At the GGA-PBEsol level, Co2Pt [Cmcm] (↑↓↑↓ spin order) shows a calculated energy band gap of 0.00 eV.
According to SCAN, BaFeSbO6 [P312] (ferromagnetic) has a calculated energy band gap of 1.17 eV.
At the r2SCAN+D3(BJ) level, SrPtO3 [P6_322] shows a calculated energy band gap of 2.41 eV.
At the AM05 level, LaAlF6 [Fm-3m] (+2% uniaxial strain along [110]) shows a calculated energy band gap of 6.53 eV.
At the rVV10 level, PbSnS2 [Amm2] ((001) plane strained biaxially by +1%, remaining dimensions unchanged) shows a calculated energy band gap of 0.78 eV. When unstrained PbSnS2 (Pnma) is measured, the optical gap is 1.05 eV.
At the SOGGA level, Sc3CuO [Cmcm] (P = 3 GPa) shows a calculated energy band gap of 0.00 eV.
At the HSE level, PuPt2Si2 [P4/nmm] (+1.5% biaxial strain in the (001) plane) (remark: not the ground state) shows a calculated energy band gap of 0.00 eV.
At the HSE level, Mg4Hg2SeTe5 [Cm] shows a calculated energy band gap of 1.52 eV.
According to OFR2, Ti2MoRh [Fm-3m] has a calculated energy band gap of 0.00 eV.
At the optB88-vdW level, Ta5Mn [Cmmm] (-1.5% biaxial strain in the (001) plane) shows a calculated energy band gap of 0.00 eV.
At the LDA level, Ir3B2 [Imma] (-1% uniaxial strain along [001]) shows a calculated energy band gap of 0.00 eV.
At the PBEsol0 level, RbCaSbI6 [P312] shows a calculated energy band gap of 3.94 eV.
According to LAK, HfRu3C [Pm-3m] (-0.8% biaxial strain in the (110) plane) has a calculated energy band gap of 0.00 eV.
At the GGA-PBEsol level, ordered Cd0.4Mg0.6S0.6Se0.4 [Imm2] shows a calculated energy band gap of 1.77 eV.
According to revTPSS, ScIn2SiS2 [C2/c] (at 1 GPa) has a calculated energy band gap of 0.00 eV.
At the HISS level, V5MnOs4 [P4/mmm] shows a calculated energy band gap of 0.00 eV.